Computed values

| Compound | Method | Remark | Result |
|---|---|---|---|
| film of Cd(0001) on Al2O3(0001) (corundum type) | r²SCAN+rVV10 | - | spacing 2.28 Å |
| MnS(100) with a Ca2Si(001) overlayer | r²SCAN+rVV10 with HSE06 band edges | - | valence offset (film less substrate) 1.88 eV; conduction offset (film less substrate) -0.27 eV |
| a-NbSmO4 gate dielectric on Ge | dielectric-dependent PBE0 | a learned potential made the glass; this method failed its lab check; 4f levels left out | theoretical insulator gap 5.442 eV |
| Sc(0001) on NiGe(011) (MnP structure) | r²SCAN+rVV10 | - | spacing 1.28 Å |
| film of Ni(001) on Si3N4(10−10) (β-silicon nitride type) | r²SCAN+rVV10 | this method failed its lab check | work of separation 2.97 J/m²; work of adhesion (at most twice the metal's surface energy) 2.97 J/m²; contact angle 89 degrees |
| Ge(111)/HfNi2Si2 interface | r²SCAN with HSE06 band edges | this method failed its lab check | electron barrier 0.64 eV; hole barrier 0.01 eV |
| ScAs(100)/KPrS2(10-14) junction | r²SCAN+rVV10 | this method failed a lab check: work of separation | work of separation 0.56 J/m² |
| PtZn on c-BN(001) | r²SCAN | - | interface energy 4.86 J/m² |